Simulation summary

PBEsol ΔSCF on HSE06 geometries predicts that an O atom (bonded to 2 Al at 1.70 to 1.76 Å with an angle of 145°; 4.4 Å from the defect's centre; 5.5 Å into the amorphous Al2O3 from the other interface) at an O vacancy (charge 0; 4.2 Å into the amorphous Al2O3 from the interface) in a stack of amorphous HfO2 on amorphous Al2O3 (remark: atoms' shifts narrowly missed their lab check; one small model of the interface) has a final-state (screening) part of the O 1s shift (relative to the same atom without the defect) of 0.00 eV.
r2SCAN ΔSCF on r2SCAN+rVV10 geometries predicts that a surface O atom (bonded to Zn, and to Sn of the adsorbate; accepting an H bond from O; 0.5 Å above the adsorbate-free surface's top heavy atom) beside the adsorbed product of the step O-Sn(iPr)(NMe2)2* + H2O → O-Sn(iPr)(NMe2)(OH)* + HNMe2 (earlier: Sn(iPr)(NMe2)3 binds at O-H and loses NMe2 as HNMe2) on hydroxylated w-ZnO(0001) with a bridging OH coverage of 5.6 nm⁻² (areal coverage of 0.92 per square nanometer) (remark: its lab check passed, but had no case like this; the slab has an unscreened polarization field; the product may have lower forms) has a final-state (screening) part of the O 1s shift (relative to the substrate's own line) of 0.07 eV.